1. SrNi2Sb2(100) (space group P4/nmm), 6.7 Å thick layer: HSE06 hybrid DFT work function φ 3.8 eV
2. Rb2MnI6(111) (space group Fm-3m), 19.2 Å thick layer: DFT (PBEsol) work function φ 5.3 eV
3. Mg2MnGaN4 (space group Pmn21), (110) surface, 8.5 Å film: DFT (PBEsol) ionisation energy 3.4 eV
4. LaScGa6 (space group P4/mmm), Ge substituting for Ga (next to 8 Ga, 2 La and 2 Sc), 1 in 24: DFT-LDA density of states within about 0.4 eV of the Fermi energy 0.432 states/eV per atom
5. Rb3KAg2P2 (space group Pm): HSE06 hybrid DFT calculated largest eigenvalue gap in the neighborhood of the Fermi level 1.806 eV, calculated energy of the lowest unoccupied state relative to the highest occupied state 1.806 eV
6. Co2AuTe4 (space group I41/amd), Se at the Te position, substituted fraction x = 1/16: r²SCAN+SOC density of states within about 0.4 eV of the Fermi energy 0.332 states/eV per atom
7. Zn4P2BrCl (space group I-4): AM05 calculated VBM–CBM gap 2.0 eV
8. Mn2Pd4SnSb (space group R-3m), Cr at the Mn position, substituted fraction x = 1/8: DFT (PBEsol) density of states within about 0.4 eV of the Fermi energy 0.486 states/eV per atom, spin polarization around the Fermi energy -9.34 %, total spin magnetic moment of the cell 32.76 μ_B, maximum atom-resolved spin moment 3.956 μ_B
9. Mo2P3 (space group P-6m2), Te at the P position (6-fold site), substituted fraction x = 1/21: r2SCAN meta-GGA lattice parameter a 3.340 angstrom, lattice constant c 8.259 angstrom, average nearest-neighbor distance at the 6-coordinate dopant site 2.621 angstrom, change in cell volume per atom 2.441 %
10. Ra2ZnBi2 (space group C2/c), neutral Ra vacancy, 30-atom cell, from the pure elements: r2SCAN meta-GGA E_f 3.5 eV
11. Pd2NiTe2(010) (space group Ibam), 11.3 Å thick layer: DFT (PBEsol) γ_surf 0.3 J/m²
12. HfZrMoO6 (space group Cm): MACE-MPA-0+D3(BJ) (machine-learned potential) atomic volume 12 Å³/atom
13. MgZr6Sn (space group P-6m2), Pb at the Sn position, substituted fraction x = 1/6: r²SCAN+rVV10 density of states within about 0.4 eV of the Fermi energy 0.843 states/eV per atom
14. L12 FePt3, Si at the Fe position, substituted fraction x = 1/8: PBEsol+DMFT (remark: not the ground state) maximum PM-phase persistent d-shell moment 2.886 μ_B, largest instantaneous d-shell magnetic moment 3.029 μ_B
15. ilmenite cadmium metastannate: AM05 calculated largest eigenvalue gap in the neighborhood of the Fermi level 1.194 eV, calculated energy of the lowest unoccupied state relative to the highest occupied state 1.194 eV; vs experimental value: band gap = 3.07 eV (ilmenite)
16. Ba4NiO6 (space group R-3c), neutral Ni self-interstitial, simulation box of 44 atoms: r²SCAN+rVV10 total spin magnetic moment of the cell 4 μ_B, maximum atom-resolved spin moment 1.367 μ_B
17. anticotunnite lithium oxide(001), 14.6 Å thick layer: DFT (PBEsol) ionisation energy 3.8 eV
18. Pd4CuSn (space group C2/m): r2SCAN meta-GGA lattice parameter a 4.644 angstrom, lattice constant b 8.754 angstrom, lattice constant c 4.622 angstrom, ρ 11.07 g cm⁻³, mean nearest-neighbour (NN) spacing 2.706 angstrom, angle between the a and c axes of the conventional cell 103.8 °
19. LiTl4F5 (space group I4/m), O substituting for F (2-fold site), 1 in 15: HSE03 (remark: doubtful) total spin magnetic moment of the cell 1 μ_B, maximum atom-resolved spin moment 0.459 μ_B
20. CoAsS (space group P213), Se substituting for As, 1 in 8: LAK (remark: doubtful: it includes the strain energy of another functional's geometry) substitutional energy 0.7 eV
21. Pd2In3 (space group C2/m): optPBE-vdW density of states within about 0.4 eV of the Fermi energy 0.294 states/eV per atom
22. Mg2Sc3Pd3 (space group P63/mcm), Lu substituting for Sc, 1 in 12: r2SCAN meta-GGA density of states within about 0.4 eV of the Fermi energy 0.709 states/eV per atom
23. Ca2Cu2Ga (space group C2/c), (010) surface, 11.1 Å film: r2SCAN meta-GGA work function φ 3.1 eV
24. HfZr2N(010) (space group Immm), 4.4 Å thick layer: r²SCAN+SOC work function φ 3.3 eV
25. Co6NiGe4 (space group P3m1), neutral vacant Ge site (next to 10 Co), 33-atom supercell, elemental reference states: PET-OMat-S (machine-learned potential) E_f 1.4 eV
26. CrRhPt14 (space group P4/mmm): DFT (PBEsol) lattice parameter a 5.504 angstrom, lattice constant c 7.800 angstrom
27. Mn2Fe5Co(11-20) (space group R3m), 6.0 Å thick layer: r2SCAN meta-GGA (remark: doubtful) work function φ 3.7 eV
28. Sc2In2S(11-20) (space group R-3m), 7.0 Å thick layer: r2SCAN meta-GGA calculated VBM–CBM gap 0.0 eV
29. TaWMo4Al2 (space group R-3m), neutral vacant Al site, 32-atom supercell, elemental reference states: PET-MAD-S 1.6 (machine-learned potential) E_f 3.4 eV
30. KCoCl3(10-10) (space group P63/mmc), 17.7 Å thick layer: vdW-DF2 (remark: doubtful) work function φ 5.1 eV
31. YScAl2N4(11-20) (space group R3m), 7.8 Å thick layer: DFT (PBEsol) CBM depth below vacuum 2.6 eV
32. Cu2HgSnTe4 (space group I-42m), Rh at the Sn position, substituted fraction x = 1/4: DFT (PBEsol) substitutional energy 0.8 eV